Computed values

Formula  Case  Theory  Remark  Result
gas-phase dissociation CF3C≡CF → CF3 + C2F  parent molecule: tetrafluoropropyne  B2GP-PLYP-D3(BJ)//ωB97X-D3(BJ)  not checked against measurements  bond dissociation energy at 0 K 5.40 eV
amorphous InGaZnO4 of low density (4.75 g/cm³)  In atom (neighbours O at 2.09, 2.09, 2.14, 2.16 and 2.52 Å; nearest metal Ga at 3.12 Å; 2.36 Å from the defect) at an O vacancy holding one H (charge 0; as H on metal; the missing O was bonded to 2 In and 1 Ga; nearest metals Ga at 1.8 Å, In at 2.2 Å, In at 2.4 Å, Ga at 3.3 Å and Zn at 3.3 Å)  HSE06 on r2SCAN geometries  a learned potential made the glass; it may ionize in a larger cell; this form is never the stable one in HSE06  net s spin on the atom (in its PAW sphere) 0.031 electrons; net p spin on the atom (in its PAW sphere) 0.010 electrons; net d spin on the atom (in its PAW sphere) 0.002 electrons
gaseous B(OEt)  name: ethoxoboron  B2GP-PLYP-D3(BJ)//ωB97X-D3(BJ)  not checked against measurements  vertical ionization energy 8.92 eV; adiabatic ionization energy 8.60 eV; adiabatic electron affinity (the anion is in loosely held pieces) 0.89 eV; anion vertical detachment energy (the anion is in loosely held pieces) 2.64 eV
reaction SnCl(NH2)3(g) → SnCl(NH2)2(g) + NH2(g)  -  B2GP-PLYP-D3(BJ)//ωB97X-D3(BJ)  not checked against measurements  bond dissociation energy at 0 K 3.04 eV